DFT results

RhNiAl2 (space group P4/mmm) by WC => electronic density of states near the Fermi level (within about 0.2 eV) 0.415 states/eV per atom, mean Fermi speed 4.672 10⁵ m/s
VMoC (space group P3m1) by PBEsol => electronic density of states near the Fermi level (within about 0.2 eV) 0.473 states/eV per atom, mean Fermi speed 4.712 10⁵ m/s, Hill-averaged shear modulus GH 154.6 GPa, polycrystalline Young's modulus (Hill) 387.4 GPa, elastic stiffness c11 517.2 GPa, elastic stiffness c12 119.8 GPa
Mo2Nb (space group I4/mmm) by LDA => electronic density of states near the Fermi level (within about 0.2 eV) 0.509 states/eV per atom, mean Fermi speed 7.620 10⁵ m/s, Hill-averaged shear modulus GH 106.3 GPa, polycrystalline Young's modulus (Hill) 280.9 GPa, elastic stiffness c11 459.0 GPa, elastic stiffness c12 164.9 GPa
Ir3Ni (space group P4/mmm) by LDA => electronic density of states near the Fermi level (within about 0.2 eV) 1.089 states/eV per atom, mean Fermi speed 4.167 10⁵ m/s, Hill-averaged shear modulus GH 198.9 GPa, polycrystalline Young's modulus (Hill) 504.0 GPa, elastic stiffness c11 661.5 GPa, elastic stiffness c12 194.4 GPa
NbW (space group Pm-3m), on the lattice of WMo by PBE => electronic density of states near the Fermi level (within about 0.2 eV) 0.527 states/eV per atom, mean Fermi speed 9.048 10⁵ m/s
LiCu2Ge (space group Fm-3m) by WC => electronic density of states near the Fermi level (within about 0.2 eV) 0.231 states/eV per atom, mean Fermi speed 10.82 10⁵ m/s
VNbN2 (space group P-6m2) by r2SCAN => electronic density of states near the Fermi level (within about 0.2 eV) 0.254 states/eV per atom, mean Fermi speed 3.314 10⁵ m/s, directionally averaged bare plasma frequency 2.881 eV, ħω_p,ab 2.786 eV, Drude plasma energy ħω_p along the c axis 3.064 eV, direction-averaged ρλ 21.83 10⁻¹⁶ Ω m²
molybdenum phosphide (space group P-6m2) by vdW-DF => electronic density of states near the Fermi level (within about 0.2 eV) 0.436 states/eV per atom, mean Fermi speed 5.632 10⁵ m/s, directionally averaged bare plasma frequency 5.085 eV, ħω_p,ab 4.784 eV, Drude plasma energy ħω_p along the c axis 5.641 eV, direction-averaged ρλ 11.84 10⁻¹⁶ Ω m²